[r2SCAN+rVV10] BaAuAs [P63/mmc]: √⟨u²⟩ per Cartesian component for Ba at 298 K = 0.097 angstrom, √⟨u²⟩ per Cartesian component for Au at 298 K = 0.103 angstrom, √⟨u²⟩ per Cartesian component for As at 298 K = 0.098 angstrom
[HSE06 + spin-orbit coupling] NaCl-type lanthanum arsenide: undoped Seebeck coefficient at 300 K in the density-of-states scattering model = -31 μV K⁻¹, undoped Seebeck coefficient at 600 K in the density-of-states scattering model = -37 μV K⁻¹, undoped Seebeck coefficient at 900 K in the density-of-states scattering model = -41 μV K⁻¹
[r2SCAN + spin-orbit coupling] antifluorite magnesium plumbide, holes (remark: The undoped crystal's own electrons and holes change the coefficient by 10 μV/K or more up to 10²⁰ per cm³ at 300 K, up to 10²⁰ at 600 K and up to 10²⁰ at 900 K, and the second set's often at heavier doping and lower temperature too. Those values, of which some even have their sign reversed, hang on the overlap, and on giving electrons and holes the same relaxation time. r2SCAN can close a real gap. HSE06 gives these bands no gap): Seebeck coefficient α for a doping density of 1e+18/cm³ at 600 K = -75 μV K⁻¹, Seebeck coefficient α for a doping density of 1e+19/cm³ at 600 K = -71 μV K⁻¹, Seebeck coefficient α for a doping density of 1e+20/cm³ at 600 K = -22 μV K⁻¹, Seebeck coefficient α for a doping density of 1e+21/cm³ at 600 K = 41 μV K⁻¹
[r2SCAN] ZnBa3O4 [R-3c, No. 167] (remark: without LO-TO splitting): highest-frequency Γ mode without LO–TO splitting = 579 1/cm